{"formula": "Rh", "case": "(110) film, about 8 Å thick, with Ni for the outermost Rh", "xc": "GGA-PBEsol", "vacuum work function [eV]": 4.71}
{"formula": "Cu3Se2", "sg": "P-421m", "case": "(100) surface, 6.2 Å film", "xc": "GGA-PBEsol", "vacuum work function [eV]": 5.40}
{"formula": "TaS2", "case": "P substituting for S in a sheet, 1 in 24", "xc": "r²SCAN", "vacuum work function [eV]": 5.20}
{"formula": "orthorhombic PbSiGe2", "sg": "Pmn2_1", "case": "(010) slab, 8.5 Å film", "xc": "r2SCAN+SOC", "vacuum work function [eV]": 4.07}
{"formula": "orthorhombic MgCd", "sg": "Pmma", "case": "(110) slab, 4.1 Å film", "xc": "LDA", "vacuum work function [eV]": 3.73}
{"formula": "orthorhombic Mo2CSi", "sg": "Pmn2_1", "case": "(100) slab, 7.5 Å film", "xc": "GGA-PBEsol", "vacuum work function [eV]": 4.47}
{"formula": "tetragonal TiTaO4", "sg": "I-4m2", "case": "(100) slab, 5.9 Å film", "xc": "GGA-PBE", "vacuum work function [eV]": 3.47}
{"formula": "IrCo2Ni", "case": "film with its surfaces parallel to the (100) planes, about 10 Å thick ({100} on the underlying tetragonal axes), with Rh for the outermost Co", "xc": "RPBE", "vacuum work function [eV]": 4.36}